Computed values

Crystal  System  Method  Remark  Result
the reaction Ni(CO)* → Ni* + CO* on Ni-terminated δ-Ni2Si(100) (axes b < a < c) precovered with 5.7 CO per nm²  1.05 nm² cell  harmonic transition-state theory on rev-vdW-DF2  this method missed its lab check on clean surfaces' barriers; the surface itself rearranges; no saddle, and the path may rise further; may be too fast, as any rise to the separated fragments isn't counted  log10 of the forward rate constant in s⁻¹ (200 °C) 2.9; log10 of the forward rate constant in s⁻¹ (300 °C) 4.4; log10 of the forward rate constant in s⁻¹ (400 °C) 5.6
the reaction CH3CH2I* → CH2CH2I* + H* on Mo(110) precovered with 5.3 I per nm²  1.12 nm² cell  harmonic transition-state theory on RPBE//rev-vdW-DF2  the barrier may be too high, as the path starts above the reactants' lowest state; the saddle is mainly another motion than the bond's breaking; further bonds break past the saddle; the reactant is unbound in this method, so this means little  log10 of the forward rate constant in s⁻¹ (200 °C) 4.3; log10 of the forward rate constant in s⁻¹ (300 °C) 5.7; log10 of the forward rate constant in s⁻¹ (400 °C) 6.8
CH3CH2I* → CH3CHI* + H* on Ir(111) already carrying 7.8 × 10¹⁴ Cl adatoms/cm²  in-plane cell area 1.03 nm²  harmonic transition-state theory on rev-vdW-DF2  this method missed its lab check on clean surfaces' barriers; the barrier may be too high, as the path starts above the reactants' lowest state; the layer rearranges into a higher form than its reference, and a lower one may exist; the search may have missed a lower arrangement of the layer  log10 of the forward rate constant in s⁻¹ (200 °C) -2.5; log10 of the forward rate constant in s⁻¹ (300 °C) 0.1; log10 of the forward rate constant in s⁻¹ (400 °C) 1.9; log10 of the backward rate constant in s⁻¹ (300 °C, per site at unit coverages) 6.7; log10 of the reaction probability per collision from the gas (300 °C, if the layer doesn't block it) -13.2
the reaction Co(tmeda)Cl* → CoCl* + tmeda* on Co(0001)  tmeda: tetramethylethylenediamine  harmonic transition-state theory on optB88-vdW//rev-vdW-DF2  the same calculation in rev-vdW-DF2 missed its lab check on barriers; a pose with a barely broken bond is lower; no saddle, and the path may rise further  log10 of the forward rate constant in s⁻¹ (200 °C) 3.4; log10 of the forward rate constant in s⁻¹ (300 °C) 5.2; log10 of the forward rate constant in s⁻¹ (400 °C) 6.4
HBr* dissociation to Br* + H* on Br-precovered (6.5 nm⁻²) Si-terminated NbSi2(10-12)  in-plane cell area 1.53 nm²  harmonic transition-state theory on r2SCAN+rVV10//rev-vdW-DF2  the same calculation in rev-vdW-DF2 missed its lab check on clean surfaces' barriers; the surface itself rearranges  log10 of the forward rate constant in s⁻¹ (200 °C) 5.5; log10 of the forward rate constant in s⁻¹ (300 °C) 6.7; log10 of the forward rate constant in s⁻¹ (400 °C) 7.6; log10 of the backward rate constant in s⁻¹ (300 °C, per site at unit coverages) 1.8; log10 of the reaction probability per collision from the gas (300 °C, if the layer doesn't block it) -5.6
reaction Si2Cl6* → 2 SiCl3* on Si-terminated CoSi2(111) precovered with 2.7 (EtCp) per nm²  in-plane cell area 1.49 nm²  harmonic transition-state theory on optB88-vdW//rev-vdW-DF2  the same calculation in rev-vdW-DF2 missed its lab check on clean surfaces' barriers; only an estimate, as no saddle converged; may be too fast, as any rise to the separated fragments isn't counted  log10 of the forward rate constant in s⁻¹ (200 °C) -12.5; log10 of the forward rate constant in s⁻¹ (300 °C) -7.8; log10 of the forward rate constant in s⁻¹ (400 °C) -4.5; log10 of the reaction probability per collision from the gas (300 °C, if the layer doesn't block it) -19.7
the reaction NH2NH* → NHNH* + H* on Rh(100)  -  harmonic transition-state theory on optB88-vdW//rev-vdW-DF2  the same calculation in rev-vdW-DF2 missed its lab check on barriers  log10 of the forward rate constant in s⁻¹ (200 °C) 7.4; log10 of the forward rate constant in s⁻¹ (300 °C) 8.4; log10 of the forward rate constant in s⁻¹ (400 °C) 9.1; log10 of the backward rate constant in s⁻¹ (300 °C, per site at unit coverages) 0.9
reaction H2* + Cl* → HCl* + H* on Al-terminated Al3Ta(110) precovered with 8.6 Cl per nm²  in-plane cell area 1.4 nm²  harmonic transition-state theory on r2SCAN+rVV10//rev-vdW-DF2  the same calculation in rev-vdW-DF2 missed its lab check on clean surfaces' barriers; the surface itself rearranges; an adsorbed state may be short-lived; the layer has a lower arrangement that the search missed; may include a further rebuilding of the surface  log10 of the forward rate constant in s⁻¹ (200 °C, per site at unit coverages) -7.9; log10 of the forward rate constant in s⁻¹ (300 °C, per site at unit coverages) -4.9; log10 of the forward rate constant in s⁻¹ (400 °C, per site at unit coverages) -2.9
the reaction Ru(chd)(CO)3* → Ru(chd)(CO)2* + CO* on Ru(10-15) precovered with 5.9 NH per nm²  1.69 nm² cell, chd: 1,3-cyclohexadiene  harmonic transition-state theory on optB88-vdW//rev-vdW-DF2  the same calculation in rev-vdW-DF2 missed its lab check on clean surfaces' barriers; the layer rearranges into a higher form than its reference, and a lower one may exist; an adsorbed state may be short-lived; the search may have missed a lower arrangement of the layer; may be too fast, as any rise to the separated fragments isn't counted  log10 of the forward rate constant in s⁻¹ (200 °C) 11.2; log10 of the forward rate constant in s⁻¹ (300 °C) 11.6; log10 of the forward rate constant in s⁻¹ (400 °C) 11.9
the reaction SiH4* → SiH3* + H* on Si-terminated tetragonal WSi2(112) precovered with 14.5 O per nm²  1.24 nm² cell  harmonic transition-state theory on r2SCAN+rVV10//rev-vdW-DF2  the same calculation in rev-vdW-DF2 missed its lab check on clean surfaces' barriers; the surface itself rearranges; the layer has a lower arrangement that the search missed; the barrier may be too high, as the path starts above the reactants' lowest state; the layer rearranges into a higher form than its reference, and a lower one may exist; may include a further rebuilding of the surface  log10 of the forward rate constant in s⁻¹ (200 °C) -11.8; log10 of the forward rate constant in s⁻¹ (300 °C) -7.6; log10 of the forward rate constant in s⁻¹ (400 °C) -4.7
the reaction CH2C(C)CH2* → CH2C(C)CH* + H* on Al/Cu-terminated η2-CuAl(001) (axes b < c < a)  -  harmonic transition-state theory on r2SCAN+rVV10//rev-vdW-DF2  the same calculation in rev-vdW-DF2 missed its lab check on barriers  log10 of the forward rate constant in s⁻¹ (200 °C) -7.4; log10 of the forward rate constant in s⁻¹ (300 °C) -3.8; log10 of the forward rate constant in s⁻¹ (400 °C) -1.2; log10 of the backward rate constant in s⁻¹ (300 °C, per site at unit coverages) 6.9
C2H4* → CH2CH* + H* step on Al-terminated D0₂₃-ZrAl3(110)  -  harmonic transition-state theory on optB88-vdW//rev-vdW-DF2  the same calculation in rev-vdW-DF2 missed its lab check on barriers  log10 of the forward rate constant in s⁻¹ (200 °C) 0.5; log10 of the forward rate constant in s⁻¹ (300 °C) 2.7; log10 of the forward rate constant in s⁻¹ (400 °C) 4.2; log10 of the backward rate constant in s⁻¹ (300 °C, per site at unit coverages) 4.3; log10 of the reaction probability per collision from the gas (300 °C) -4.8
reaction TiCp2* + H* → Ti(Cp)* + CpH* on Si/Ti-terminated Ti5Si3(0001)  -  harmonic transition-state theory on rev-vdW-DF2  this method missed its lab check on barriers; the program warned about an electronic state; the saddle is only one stage's, and another may be higher; a much lower path may exist; DFT didn't follow the whole path  log10 of the forward rate constant in s⁻¹ (200 °C, per site at unit coverages) -10.4; log10 of the forward rate constant in s⁻¹ (300 °C, per site at unit coverages) -6.3; log10 of the forward rate constant in s⁻¹ (400 °C, per site at unit coverages) -3.4; log10 of the backward rate constant in s⁻¹ (300 °C, per site at unit coverages) 5.4
reaction Al(dmap)(CH3)* → Al(dmap)* + CH3* on Al-terminated Ni2Al3(10-11)  dmap: 1-dimethylamino-2-propoxide  harmonic transition-state theory on r2SCAN+rVV10//rev-vdW-DF2  the same calculation in rev-vdW-DF2 missed its lab check on barriers  log10 of the forward rate constant in s⁻¹ (200 °C) 5.4; log10 of the forward rate constant in s⁻¹ (300 °C) 6.6; log10 of the forward rate constant in s⁻¹ (400 °C) 7.5; log10 of the backward rate constant in s⁻¹ (300 °C, per site at unit coverages) 5.8
reaction Al(CH3)(Cp)* → Al(Cp)* + CH3* on Al/Ru-terminated RuAl(110)  -  harmonic transition-state theory on r2SCAN+rVV10//rev-vdW-DF2  the same calculation in rev-vdW-DF2 missed its lab check on barriers; an adsorbate's ring lies on the surface, and has nearly left its metal; the slab's lower magnetic state isn't used  log10 of the forward rate constant in s⁻¹ (200 °C) 6.2; log10 of the forward rate constant in s⁻¹ (300 °C) 7.2; log10 of the forward rate constant in s⁻¹ (400 °C) 7.8; log10 of the backward rate constant in s⁻¹ (300 °C, per site at unit coverages) 10.6
reaction Hf(CH3O)(MeCp)* → Hf(MeCp)* + CH3O* on Si-terminated HfSi(210) (axes b < c < a)  -  harmonic transition-state theory on RPBE//rev-vdW-DF2  -  log10 of the forward rate constant in s⁻¹ (200 °C) -3.2; log10 of the forward rate constant in s⁻¹ (300 °C) -0.3; log10 of the forward rate constant in s⁻¹ (400 °C) 1.7; log10 of the backward rate constant in s⁻¹ (300 °C, per site at unit coverages) 5.1